Computed values

formula	symmetry	system	functional	remark	surface energy per unit area [J/m^2]
orthorhombic TiTa	Cmmm, orthorhombic	(010)-oriented surface, 8.0 Å film	PET-OMat-S (machine-learned potential)	-	1.43
tetragonal ordered ZrIn0.5Al0.5	I-4m2, tetragonal	(100)-oriented surface, 6.2 Å film	BLYP	doubtful: it includes the strain energy of another functional's geometry	1.09
triclinic Pd8SnAs2	P-1, triclinic	(100)-oriented surface, 13.4 Å film	BEEF-vdW	doubtful: it includes the strain energy of another functional's geometry	1.05
rhombohedral scandium(II) oxide (ScO)	R-3m, rhombohedral	(11-20)-oriented surface, 4.9 Å film	HSE06	doubtful: it includes the strain energy of another functional's geometry	1.25
orthorhombic V3W3Cr2	Immm, orthorhombic	(010)-oriented surface, 10.7 Å film	PBEsol	-	3.30
Ag4CuAl3	P2/m	(110) surface, 12.3 Å film	MACE-MPA-0 (machine-learned potential)	-	0.72
trigonal PtAu2	P-3m1, trigonal	(11-20)-oriented surface, 4.3 Å film	r²SCAN	-	1.50
Cr2InCl6	P-31m	(11-20) surface, 12.4 Å film	PBEsol	-	0.15